Calculated properties

amorphous Ga-Zn-O with Ga:Zn = 5:1, H atom (neighbours Ga at 1.55 Å (which has 4 O), Ga at 2.05 Å (4 O); nearest O at 2.40 and 2.47 Å) at interstitial H (charge -1; as H on metal; nearest metals Ga at 1.6 Å, Ga at 2.1 Å, Ga at 2.5 Å, Ga at 3.0 Å and Ga at 3.7 Å)
functional: LAK on r²SCAN geometries
remark: such values missed their lab check, which had only other elements; a learned potential made the glass; usually not the lowest form at this charge; includes a lasting rearrangement of the glass
²H NMR quadrupolar coupling parameter C_Q: 0.077 MHz
EFG asymmetry parameter η: 0.27

amorphous In-Ga-Zn oxide (In:Ga:Zn = 2:1:3), H atom (of a hydroxyl; nearest O at 0.986 and 1.89 Å; its O has Zn at 1.97 Å (which has 4 O), Zn at 1.97 Å (4 O), Zn at 2.10 Å (4 O)) at interstitial H (charge +1; as a hydroxyl; nearest metals Zn at 2.4 Å, Zn at 2.5 Å, Zn at 2.6 Å, Ga at 2.9 Å and Zn at 3.2 Å)
functional: HSE06 on r²SCAN geometries
remark: such values missed their lab check, which had only other elements; a learned potential made the glass; includes a lasting rearrangement of the glass
²H NMR quadrupolar coupling parameter C_Q: 0.235 MHz
EFG asymmetry parameter η: 0.01

amorphous In-Zn-O with In:Zn = 1:1, H atom (of a hydroxyl; nearest O at 1.009 and 1.62 Å; its O has Zn at 2.00 Å (which has 4 O), In at 2.20 Å (5 O), In at 2.22 Å (5 O)) at an O vacancy holding two H (charge +2; as one H on metal and a hydroxyl; the missing O was bonded to 2 In and 2 Zn; nearest metals Zn at 1.9 Å, In at 2.1 Å, Zn at 2.6 Å, In at 3.0 Å and In at 3.6 Å)
functional: LAK on r²SCAN geometries
remark: such values missed their lab check, which had only other elements; a learned potential made the glass
²H NMR quadrupolar coupling parameter C_Q: 0.165 MHz
EFG asymmetry parameter η: 0.02

amorphous In-Ga-O with In:Ga = 1:5, H atom (of a hydroxyl; nearest O at 0.979 and 1.77 Å; its O has Ga at 2.02 Å (which has 5 O), In at 2.11 Å (5 O)) at interstitial H (charge -1; as a hydroxyl; nearest metals Ga at 2.4 Å, Ga at 2.5 Å, In at 2.6 Å, Ga at 3.0 Å and Ga at 3.1 Å)
functional: HSE06 on r²SCAN geometries
remark: such values missed their lab check, which had only other elements; a learned potential made the glass; metals trap two of the electrons, and in HSE06 such forms are almost never as stable as charge +1
²H NMR quadrupolar coupling parameter C_Q: 0.247 MHz
EFG asymmetry parameter η: 0.09

amorphous Ga-Zn-O with Ga:Zn = 1:5, H atom (neighbours Zn at 1.77 Å (which has 2 O), Zn at 1.95 Å (4 O), Zn at 2.05 Å (2 O); nearest O at 2.55 and 2.73 Å) at an O vacancy with one H 2.6 Å away (charge -1; as H on metal; the missing O was bonded to 1 Ga and 2 Zn; the metals nearest to the vacant site are Zn at 1.4 Å, Zn at 1.5 Å, Zn at 1.8 Å, Ga at 2.5 Å and Zn at 2.9 Å)
functional: r²SCAN
remark: such values missed their lab check, which had only other elements; a learned potential made the glass; it may ionize in a larger cell; metals trap two of the electrons, and in HSE06 such forms are almost never as stable as charge +1
²H NMR quadrupolar coupling parameter C_Q: 0.029 MHz
EFG asymmetry parameter η: 0.59

amorphous In-Ga-O with In:Ga = 3:1, H atom (neighbours In at 1.79 Å (which has 4 O), In at 1.88 Å (5 O); nearest O at 2.51 and 2.52 Å) at interstitial H (charge -1; as H on metal; nearest metals In at 1.8 Å, In at 1.9 Å, In at 3.0 Å, In at 3.1 Å and In at 3.1 Å)
functional: HSE06 on r²SCAN geometries
remark: such values missed their lab check, which had only other elements; a learned potential made the glass; usually not the lowest form at this charge
²H NMR quadrupolar coupling parameter C_Q: 0.076 MHz
EFG asymmetry parameter η: 0.16

amorphous In-Zn-O with In:Zn = 1:3, H atom (of a hydroxyl; nearest O at 0.986 and 1.91 Å; its O has Zn at 2.09 Å (which has 4 O), In at 2.19 Å (6 O), In at 2.34 Å (6 O)) at interstitial H (charge +1; as a hydroxyl; nearest metals Zn at 2.4 Å, Zn at 2.4 Å, Zn at 2.6 Å, In at 2.6 Å and In at 2.9 Å)
functional: HSE06 on r²SCAN geometries
remark: such values missed their lab check, which had only other elements; a learned potential made the glass
²H NMR quadrupolar coupling parameter C_Q: 0.237 MHz
EFG asymmetry parameter η: 0.04

low-density a-InGaZnO4 (ρ = 5.53 g/cm³), H atom (of a hydroxyl; nearest O at 1.002 and 1.64 Å; its O has Ga at 1.95 Å (which has 4 O), Zn at 1.98 Å (4 O)) at interstitial H (charge +1; as a hydroxyl; nearest metals Ga at 2.3 Å, Zn at 2.3 Å, Zn at 2.7 Å, Ga at 2.8 Å and In at 3.0 Å)
functional: HSE06 on r²SCAN geometries
remark: such values missed their lab check, which had only other elements; a learned potential made the glass
²H NMR quadrupolar coupling parameter C_Q: 0.189 MHz
EFG asymmetry parameter η: 0.17

amorphous In-Ga-O with In:Ga = 2:1, H atom (neighbours Ga at 1.75 Å (which has 5 O), Ga at 1.79 Å (3 O); nearest O at 2.43 and 2.50 Å) at an O vacancy holding one H (charge -1; as H on metal; the missing O was bonded to 2 In and 1 Ga; nearest metals Ga at 1.5 Å, In at 2.0 Å, In at 2.6 Å, In at 3.2 Å and Ga at 3.2 Å)
functional: HSE06 on r²SCAN geometries
remark: such values missed their lab check, which had only other elements; a learned potential made the glass; it may ionize in a larger cell; metals trap two of the electrons, and in HSE06 such forms are almost never as stable as charge +1
²H NMR quadrupolar coupling parameter C_Q: 0.068 MHz
EFG asymmetry parameter η: 0.18

a-InGaZnO (In:Ga:Zn = 5:1:6), H atom (neighbours Zn at 1.59 Å (which has 3 O), Zn at 1.68 Å (4 O); nearest O at 2.30 and 2.51 Å) at an O vacancy with one H 2.5 Å away (charge -1; as H on metal; the missing O was bonded to 2 In and 2 Zn; the metals nearest to the vacant site are In at 1.6 Å, In at 1.9 Å, In at 2.5 Å, Zn at 2.5 Å and Zn at 2.8 Å)
functional: r²SCAN
remark: such values missed their lab check, which had only other elements; a learned potential made the glass; it may ionize in a larger cell; metals trap two of the electrons, and in HSE06 such forms are almost never as stable as charge +1; includes a lasting rearrangement of the glass
²H NMR quadrupolar coupling parameter C_Q: 0.070 MHz
EFG asymmetry parameter η: 0.41

amorphous In-Zn-O with In:Zn = 5:1, H atom (neighbours In at 1.76 Å (which has 5 O), In at 1.94 Å (4 O), In at 2.14 Å (6 O); nearest O at 2.22 and 2.47 Å) at interstitial H (charge -1; as H on metal; nearest metals In at 1.8 Å, In at 1.9 Å, In at 2.1 Å, Zn at 3.1 Å and In at 3.4 Å)
functional: r²SCAN
remark: such values missed their lab check, which had only other elements; a learned potential made the glass; the structure isn't a minimum in HSE06; usually not the lowest form at this charge
²H NMR quadrupolar coupling parameter C_Q: 0.067 MHz
EFG asymmetry parameter η: 0.56

a-InGaZnO (In:Ga:Zn = 1:3:2), H atom (neighbours Ga at 1.88 Å (which has 5 O), In at 1.89 Å (5 O), Zn at 1.96 Å (4 O); nearest O at 2.33 and 2.44 Å) at interstitial H (charge -1; as H on metal; nearest metals In at 1.9 Å, Ga at 1.9 Å, Zn at 2.0 Å, Ga at 3.1 Å and Ga at 3.3 Å)
functional: r²SCAN
remark: such values missed their lab check, which had only other elements; a learned potential made the glass; usually not the lowest form at this charge
²H NMR quadrupolar coupling parameter C_Q: -0.040 MHz
EFG asymmetry parameter η: 0.69

a-InGaZnO (In:Ga:Zn = 3:2:1), H atom (of a hydroxyl; nearest O at 0.973 and 2.18 Å; its O has Ga at 1.96 Å (which has 4 O), In at 2.17 Å (6 O)) at interstitial H (charge -1; as a hydroxyl; nearest metals Ga at 2.5 Å, In at 2.6 Å, Zn at 2.6 Å, Zn at 3.0 Å and In at 3.1 Å)
functional: HSE06 on r²SCAN geometries
remark: such values missed their lab check, which had only other elements; a learned potential made the glass; it may ionize in a larger cell; metals trap two of the electrons, and in HSE06 such forms are almost never as stable as charge +1; includes a lasting rearrangement of the glass
²H NMR quadrupolar coupling parameter C_Q: 0.281 MHz
EFG asymmetry parameter η: 0.05

a-InGaZnO (In:Ga:Zn = 3:1:1), H atom (of a hydroxyl; nearest O at 0.975 and 2.01 Å; its O has In at 2.10 Å (which has 5 O), Zn at 2.24 Å (4 O), In at 2.28 Å (6 O)) at interstitial H (charge -1; as a hydroxyl; nearest metals Ga at 2.5 Å, In at 2.6 Å, In at 2.7 Å, Zn at 2.8 Å and In at 2.8 Å)
functional: LAK on r²SCAN geometries
remark: such values missed their lab check, which had only other elements; a learned potential made the glass; it may ionize in a larger cell; metals trap two of the electrons, and in HSE06 such forms are almost never as stable as charge +1
²H NMR quadrupolar coupling parameter C_Q: 0.261 MHz
EFG asymmetry parameter η: 0.02

a-InGaZnO (In:Ga:Zn = 1:3:6), H atom (neighbours Zn at 1.68 Å (which has 3 O), Zn at 1.72 Å (4 O); nearest O at 2.66 and 2.70 Å) at interstitial H (charge -1; as H on metal; nearest metals Zn at 1.7 Å, Zn at 1.7 Å, Zn at 3.1 Å, Zn at 3.1 Å and Zn at 3.3 Å)
functional: r²SCAN
remark: such values missed their lab check, which had only other elements; a learned potential made the glass; usually not the lowest form at this charge; the sign means little, as η is near 1
²H NMR quadrupolar coupling parameter C_Q: 0.039 MHz
EFG asymmetry parameter η: 0.99

a-InGaZnO (In:Ga:Zn = 2:1:2), H atom (neighbours Zn at 1.84 Å (which has 3 O), In at 1.89 Å (4 O); nearest O at 2.88 and 2.92 Å) at an O vacancy holding two H (charge +2; as one H on metal and a hydroxyl; the missing O was bonded to 3 In and 1 Zn; nearest metals Zn at 1.9 Å, In at 2.1 Å, In at 2.2 Å, Ga at 3.7 Å and In at 3.8 Å)
functional: LAK on r²SCAN geometries
remark: such values missed their lab check, which had only other elements; a learned potential made the glass
²H NMR quadrupolar coupling parameter C_Q: 0.053 MHz
EFG asymmetry parameter η: 0.28